rhombohedral Zn$_2$Ti$_5$N$_3$ [R$\bar{3}$m], (01$\bar{1}$8) face; r²SCAN; surface formation energy: 1.96 J/m2
SbOF [Pbca]; r²SCAN; magnetic moment per atom: 0.00 μ_B/atom